Calculated properties

crystal, symmetry, method, remark, result
SmPd2Ge, Pnma, r²SCAN, -, imaginary part of the interband dielectric function at 3 eV 12; imaginary part of the interband dielectric function at 5 eV 7.6
Nd2Mo4O15, P-1, r²SCAN, -, hole effective mass along the a axis 4.5 mₑ
CsRb2Ca2F7, I4/mmm, r²SCAN, -, calculated Eg (direct) 7.08 eV
LaMgNiAl, Amm2, r²SCAN, -, enthalpy of formation -0.40 eV/atom
ScAu2Zn3, P6/mmm, r²SCAN, -, volume-specific absorption cross-section σ_abs/V of a small sphere in H₂O (400–700 nm) 18 μm²/μm³; volume-specific absorption cross-section σ_abs/V of a small sphere in H₂O (700–1350 nm) 5.2 μm²/μm³
MnPdCuAu, I-4m2, r²SCAN, -, occupation n_5d per Au atom 9.7; occupied Au 5d band centre relative to EF -5.45 eV
Mg2CrNb2O8, C2/c, r2SCAN+U shifted to the HSE06 gap, -, principal refractive index at 589 nm (axis inclined 28° to c) 2.34; refractive index at 589 nm in a direction 28° from the a axis 2.83; refractive index nb at 589 nm 3.51
Sr2YAg5S6, C2/m, r²SCAN, -, conduction-band density-of-states effective mass 0.53 mₑ; conduction band effective density of states Nc at room temperature 9.8e+18 cm⁻³; energy separation between the two lowest conduction bands 0.50 eV; hole effective mass 1.2 mₑ; mh* (DOS) 1.8 mₑ; VB effective density of states at room temperature 5.9e+19 cm⁻³
Na2TlVCl6, P1, r2SCAN+U+rVV10, -, dNN(V–Cl) 2.40 angstrom; dNN(Na–Cl) 2.70 angstrom; dNN(Tl–Cl) 3.00 angstrom
Y3RuPd2, P4/mmm, r²SCAN, "metallic, and in good metals electrons carry most of the heat", K/μ 2.53; longitudinal wave velocity 4.49 km s⁻¹; vt 2.29 km s⁻¹; average sound velocity 2.56 km s⁻¹; Debye temperature (ΘD) 278 K; theoretical minimum κL 0.67 W/mK
CsLaZn2Cl8, R-3, r2SCAN+rVV10, -, average volume per atom 28.1 Å³/atom
CaNi4As2, P4_2/mnm, r²SCAN, -, ωp 3.12 eV; r.m.s. Fermi speed 2.66 ×10⁵ m/s; bulk resistivity × electron mean free path 15.4 ×10⁻¹⁶ Ω m²; lowest free-carrier plasma energy 2.89 eV; maximum plasma frequency 3.54 eV; ρλ along the most favorable axis 13.3 ×10⁻¹⁶ Ω m²
MgRu2Sn, Fm-3m, r²SCAN, -, shear modulus μ 88.9 GPa; E 228 GPa; Poisson's ratio 0.28; D_calc 9.22 g cm⁻³; hydrostatic bulk modulus 174 GPa; universal anisotropy index (5G_V/GR + KV/KR − 6) 0.45
Ba2Ca6Pt, Fm-3m, r²SCAN, -, optical reflectivity R at 450 nm 48 %; optical reflectivity R at 550 nm 62 %; optical reflectivity R at 633 nm 57 %; optical reflectivity R at 650 nm 57 %
Ba8In2Sn, Immm, r²SCAN, -, enthalpy of formation -0.39 eV/atom
Ba3Pd4In2, C2/m, r²SCAN, -, occupation n_5p per In atom 2.2; occupied In 5p band centre relative to EF -2.32 eV
ScPdZn11, C2/m, r²SCAN, -, real relative permittivity (n² − k²) at 633 nm -6.9; imaginary part of the dielectric constant at a wavelength of 633 nm 19
C7H4N2O2Se, P2_1, r2SCAN+rVV10, -, avg. Bader charge (C) 0.12 e; avg. Bader charge (H) 0.11 e; avg. Bader charge (O) -0.50 e; avg. Bader charge (N) -0.48 e; avg. Bader charge (Se) 0.68 e
BaInSe2, P21/c, r2SCAN+rVV10, -, avg. Bader charge (Ba) 1.45 e; avg. Bader charge (In) 0.80 e; avg. Bader charge (Se) -1.13 e
CuCr2O6, P-1, r2SCAN+U, -, electron effective mass me* at 17° to [11−1] 2.3 mₑ; electron effective mass me* at 28° to [1−11] 3.8 mₑ; electron effective mass me* at 8° to [011] 5.8 mₑ
LaPtTl, P-62m, r²SCAN, -, position of the reflectivity dip 430 nm; reflectivity at the dip 41 %
La2CoAgN, P4/mmm, r²SCAN, -, average volume per atom 20.7 Å³/atom
ordered Hg0.75Cd0.25F2, Pm-3m, r²SCAN, -, conduction-band density-of-states effective mass 0.35 mₑ; conduction band effective density of states Nc at room temperature 5.1e+18 cm⁻³; energy separation between the two lowest conduction bands 3.85 eV; hole effective mass 9.3 mₑ; mh* (DOS) 18 mₑ; VB effective density of states at room temperature 2e+21 cm⁻³
NdOsSi3, I4mm, r²SCAN, -, second-order elastic constant C11 217 GPa; second-order elastic constant C12 71.3 GPa; second-order elastic constant C13 89.4 GPa; second-order elastic constant C33 233 GPa; second-order elastic constant C44 67.9 GPa; second-order elastic constant C66 68.9 GPa